Computed values

Formula & Symmetry & Case & Functional & Remark & Result & expt. \\
\hline
Lu2Sn2O7 & Fd-3m & La substituting for Lu, 1 in 8 & r²SCAN+rVV10 & - & calculated largest energy gap near the Fermi level 3.478 eV; calculated energy gap between occupied and unoccupied states 3.478 eV & - \\
Ge$_2$Si & Cm & Sb substitutional on Ge (next to 2 Ge and 2 Si), 1-in-24 replacement & HSE06 & - & calculated largest energy gap near the Fermi level 0.637 eV; calculated energy gap between occupied and unoccupied states 0.000 eV & - \\
Zn3SSe2 & Cm & - & HSE06 & - & calculated largest energy gap near the Fermi level 2.529 eV; calculated energy gap between occupied and unoccupied states 2.529 eV & - \\
Ga$_2$Te$_3$ & Cm & neutral Te vacancy defect (2-fold site), 35-atom supercell & HSE06 & - & calculated largest energy gap near the Fermi level 1.033 eV; calculated energy gap between occupied and unoccupied states 1.033 eV & undoped Ga2Te3 (sphalerite, F-43m): band gap = 1.35 eV (298 K) \\
Li$_2$SnGeS$_4$ & Cm & neutral S vacancy defect (site 1 of 3), 32-atom supercell & r²SCAN0 & - & calculated largest energy gap near the Fermi level 3.286 eV; calculated energy gap between occupied and unoccupied states 3.286 eV & - \\
SrBPO5 & P3121 & - & HSE06 & - & calculated largest energy gap near the Fermi level 7.419 eV; calculated energy gap between occupied and unoccupied states 7.419 eV & - \\
Cu$_2$ZrS$_3$ & - & As substitutional on S (next to 2 Cu and 2 Zr) in a sheet, 1-in-18 replacement & HSE06 & - & calculated largest energy gap near the Fermi level 1.346 eV; calculated energy gap between occupied and unoccupied states 0.000 eV & - \\
ordered PbS$_{0.75}$Se$_{0.25}$ & Pmm2 & neutral Se-on-S antisite defect (site 1 of 2), 32-atom supercell & rVV10 & - & calculated largest energy gap near the Fermi level 0.334 eV; calculated energy gap between occupied and unoccupied states 0.334 eV & - \\
rhombohedral LaAlO$_3$ & - & Ta substitutional on La, 1-in-8 replacement & TM & - & calculated largest energy gap near the Fermi level 3.382 eV; calculated energy gap between occupied and unoccupied states 0.000 eV & undoped LaAlO3 (perovskite, R-3c): band gap = 5.6 eV \\
BaLaCuS$_2$Se & Cmcm & neutral Se-on-S antisite defect, 36-atom supercell & HSE06 & - & calculated largest energy gap near the Fermi level 2.136 eV; calculated energy gap between occupied and unoccupied states 2.136 eV & - \\
KMgTlSiTe$_4$ & I222 & Ag substitutional on Mg, 1-in-4 replacement & r2SCAN & - & calculated largest energy gap near the Fermi level 1.545 eV; calculated energy gap between occupied and unoccupied states 0.000 eV & - \\
Mg$_2$GeO$_4$ & Fd$\bar{3}$m & Pd substitutional on Ge, 1-in-8 replacement & PBEsol & - & calculated largest energy gap near the Fermi level 1.702 eV; calculated energy gap between occupied and unoccupied states 0.000 eV & Mg2GeO4 (spinel, Fd-3m): optical gap = 5.1 eV (film, spectroscopic ellipsometry) \\
InGa$_2$Al$_3$As$_6$ & R3 & P substitutional on As (site 2 of 4), 1-in-24 replacement & mBJ & - & calculated largest energy gap near the Fermi level 1.639 eV; calculated energy gap between occupied and unoccupied states 1.639 eV & - \\
Rb$_2$Zn$_3$O$_4$ & C2/c & neutral O vacancy defect (site 1 of 2), 36-atom supercell & HSE06 & - & calculated largest energy gap near the Fermi level 2.647 eV; calculated energy gap between occupied and unoccupied states 2.647 eV & - \\
ZrGeSSe$_3$ & Cmc2$_1$ & Sc substitutional on Zr, 1-in-6 replacement & HSE06+D3(BJ) & - & calculated largest energy gap near the Fermi level 0.990 eV; calculated energy gap between occupied and unoccupied states 0.000 eV & - \\
Zn$_2$Sn$_2$P$_3$As & C2 & Si substitutional on P (site 2 of 2), with 16.7% silicon & HSE06 & - & calculated largest energy gap near the Fermi level 0.728 eV; calculated energy gap between occupied and unoccupied states 0.000 eV & - \\
Ca$_3$Ag$_3$As$_2$Sb & P31m & - & LDA & - & calculated largest energy gap near the Fermi level 0.265 eV; calculated energy gap between occupied and unoccupied states 0.265 eV & - \\
zinc-blende BeSe & - & Ru substitutional on Be, 1-in-27 replacement & MS0 & - & calculated largest energy gap near the Fermi level 0.661 eV; calculated energy gap between occupied and unoccupied states 0.000 eV & undoped BeSe (adamantine, F-43m): band gap = 4.3 eV (300 K) \\
RbPbAs & P6$_3$mc & Au substitutional on Pb, 1-in-8 replacement & r2SCAN & doubtful: the moment doesn't fit the electron count, so bands are partly filled on this k-mesh & calculated largest energy gap near the Fermi level 0.204 eV; calculated energy gap between occupied and unoccupied states 0.000 eV & - \\
B-Nb$_2$O$_5$ & - & Y substitutional on Nb, 1-in-8 replacement & DD-r²SCANH & doubtful & calculated largest energy gap near the Fermi level 1.756 eV & undoped Nb2O5 (orthorhombic, Pbam): band gap = 3.5 eV \\
inverse perovskite Rb$_3$AuO & - & N substitutional on O, 1-in-7 replacement & HSE12 & doubtful & calculated largest energy gap near the Fermi level 0.719 eV & - \\
CsRb$_2$Ag$_3$As$_2$ & R$\bar{3}$m & neutral Rb-on-Cs antisite defect, 32-atom supercell & r2SCAN & - & calculated largest energy gap near the Fermi level 1.594 eV; calculated energy gap between occupied and unoccupied states 1.594 eV & - \\
Cd$_6$S$_5$Se & C222 & neutral Se-on-S antisite defect (site 2 of 3), 24-atom supercell & HSE06 & - & calculated largest energy gap near the Fermi level 1.969 eV; calculated energy gap between occupied and unoccupied states 1.969 eV & - \\
Cs$_2$GeAs$_2$ & Ibam & neutral Cs vacancy defect, 30-atom supercell & HSE06 & doubtful: the moment doesn't fit the electron count, so bands are partly filled on this k-mesh & calculated largest energy gap near the Fermi level 1.464 eV; calculated energy gap between occupied and unoccupied states 0.000 eV; net spin magnetization integrated over the cell 0.500 μB; maximum local spin moment 0.083 μB & - \\
K$_2$H$_2$FeOF$_5$ & C2/c & - & PBEsol & - & calculated largest energy gap near the Fermi level 1.272 eV; calculated energy gap between occupied and unoccupied states 1.272 eV & - \\
RaSrHfSnO$_6$ & F$\bar{4}$3m & Ba substitutional on Ra, 1-in-4 replacement & DD-RSH-CAM & - & calculated largest energy gap near the Fermi level 6.784 eV; calculated energy gap between occupied and unoccupied states 6.784 eV & - \\
ordered GeS$_{0.125}$Se$_{0.875}$ & Cm & - & rVV10 & - & calculated largest energy gap near the Fermi level 0.860 eV; calculated energy gap between occupied and unoccupied states 0.860 eV & - \\
Na$_3$CoO$_2$ & P4$_2$/mnm & Li substitutional on Na (11-fold site), 1-in-24 replacement & WC & - & calculated largest energy gap near the Fermi level 0.556 eV; calculated energy gap between occupied and unoccupied states 0.556 eV & - \\
Ga$_3$Al$_3$P$_4$Sb$_2$ & Cm & neutral Sb-on-P antisite defect (site 3 of 4), 36-atom supercell & HSE06 & - & calculated largest energy gap near the Fermi level 1.439 eV; calculated energy gap between occupied and unoccupied states 1.439 eV & - \\
ilmenite NiTiO$_3$ & R$\bar{3}$ & Mn substitutional on Ti, with 12.5% manganese & N12 & not the ground state; doubtful: the moment doesn't fit the electron count, so bands are partly filled on this k-mesh & calculated largest energy gap near the Fermi level 0.287 eV; calculated energy gap between occupied and unoccupied states 0.000 eV & - \\
CsRbK2Cl4 & P2/m & - & HISS & - & calculated largest energy gap near the Fermi level 6.895 eV; calculated energy gap between occupied and unoccupied states 6.895 eV & - \\
La2HfZrO7 & Imma & neutral Hf vacancy, 44-atom cell & HSE06 & - & calculated largest energy gap near the Fermi level 3.190 eV; calculated energy gap between occupied and unoccupied states 0.849 eV; net spin magnetization integrated over the cell 4 μB; maximum local spin moment 0.779 μB & - \\